With optB88-vdW, we obtain for trigonal MoSSe (space group P3̄m1) a cell volume per atom of 20.0 Å^3/atom.